| Formula | Symmetry | System | Theory | Remark | Result |
|---|---|---|---|---|---|
| Cu8As(100) surface | No. 139 | 7.7 Å thick film | r2SCAN | - | density of states within about 0.2 eV of the Fermi energy 0.220 states/eV per atom |
| Ta5Mo4Pt | P4/mmm | - | r²SCAN+SOC | - | density of states within about 0.2 eV of the Fermi energy 0.647 states/eV per atom |
| Ag4Al3 | - | (100) surface slab, approx. thickness: 11 Å, orientation: {211} (parent cubic basis), substitution: Li for outermost Ag | HSE06 | - | density of states within about 0.2 eV of the Fermi energy 0.287 states/eV per atom |
| NbCo3(100) surface | No. 59 | 8.2 Å thick film | PBEsol | doubtful | density of states within about 0.2 eV of the Fermi energy 0.992 states/eV per atom; spin polarization near the Fermi level -55.06 % |
| Hf2TiGa2 | No. 127 | - | r2SCAN | - | density of states within about 0.2 eV of the Fermi energy 0.464 states/eV per atom; spin polarization near the Fermi level 12.78 %; largest single-site spin moment (m_max) 1.189 Bohr magnetons |
| ordered FeGa0.2Al0.8(110) surface | No. 123 | 4.0 Å thick film | HSE06 | - | density of states within about 0.2 eV of the Fermi energy 0.182 states/eV per atom; spin polarization near the Fermi level 48.88 %; largest single-site spin moment (m_max) 3.015 Bohr magnetons |
| PdAu4Ag3 | - | (100) film, about 10 Å thick ({110} on the underlying tetragonal axes), with Cu for the outermost Ag | optB88-vdW | - | density of states within about 0.2 eV of the Fermi energy 0.287 states/eV per atom |
| Ag5Ga4(110) surface | No. 139 | 21.0 Å thick film | PBEsol | - | density of states within about 0.2 eV of the Fermi energy 0.312 states/eV per atom |